Ti6NiRh (I4/mmm) by r²SCAN => states at the Fermi level per eV per atom of its element (Ti 3d) 1.14, states at the Fermi level per eV per atom of its element (Ni 3d) 0.55, states at the Fermi level per eV per atom of its element (Rh 4d) 0.32
SrCuZn11 (C2/m) by r²SCAN => states at the Fermi level per eV per atom of its element (Sr 4d) 0.87, states at the Fermi level per eV per atom of its element (Cu 3d) 0.087, states at the Fermi level per eV per atom of its element (Zn 3d) 0.008